Simulation summary

According to DFT (r2SCAN), Fe3Hg in P42/mcm has a density ρ of 10.68 g/cm^3, an E_compound − E_competing phases of 233 meV per atom, an atomization energy per atom of 3.38 eV per atom and a density of states at the Fermi level of 0.70 per eV per atom.

At the DFT-PBEsol level, the (213) surface of Ta3Re4Al in I4/mmm shows a surface energy per unit area of 3.5 J m-2.

According to hybrid DFT (HSE06), Cs2Na2Bi2TeS3 in Pc has a calculated electronic band gap of 2.0 eV.

At the DFT (r2SCAN) level, Pd4Be3P in P4/mmm shows an E_form of -0.5 eV per atom.

According to DFT (r2SCAN), FrLi2Al6Sb3Te6 in P-4m2 has an atomic volume of 32 Å³/atom.

At the r²SCAN, against HSE06's band edges level, F at an interstitial site (F_i) in TiGe2O6 in Pbcn shows a donor ionization energy of 1.93 eV, an acceptor ionization energy of 2.24 eV and a trap depth of the deepest defect level, relative to the nearest band edge of 1.93 eV.

According to DFT (r2SCAN), IrB2 in C2/m has a net spin moment of 0.0 μB per atom.

At the DFT (LDA) level, Sc2HfCO2 in P6_3/mmc shows a K_0 of 212 GPa.

At the HSE06+MBD-FI (on r²SCAN+U+rVV10's structures) level, Mn7(As3O6)2(OH)8 in R-3 (scheme: MBD-FI, parts: layers) shows a HSE06 exfoliation energy per unit area with many-body dispersion (MBD-FI) of 7.3 meV Å⁻².

According to r²SCAN+rVV10, Na2Bi2HfTi2O10 in P21/c has a density ρ of 6.91 g/cm^3, an E_compound − E_competing phases of 33 meV per atom and an atomization energy per atom of 5.69 eV per atom.

According to DFT (r2SCAN), La2YThN4 in Imma has an E_form of -1.7 eV per atom.

According to DFT (r2SCAN), Gd12Mg3Al10Si6O48 in R-3 has a calculated electronic band gap of 4.5 eV.

At the DFT (r2SCAN) level, Sc6Ni16Ge7 in Fm-3m shows a shear modulus G of 77 GPa and a Young's modulus E of 199 GPa.

At the r²SCAN, for its lowest face level, Y5ON4 in I4/m shows a surface formation energy per unit area of 1.18 J m-2 and a workfunction ϕ of 1.50 eV.

At the DFT (r2SCAN) level, Ta8AsS in C2/m shows a shear modulus G of 74 GPa and a Young's modulus E of 194 GPa.

At the the study of doping limits (r²SCAN, against HSE06's band edges) level, InGaTeO6 in P-31c shows a VBM-referenced Fermi energy at the hole-doping limit of 1.59 eV and an upper limit of the Fermi level under n-type doping, measured down from the CBM of -0.92 eV.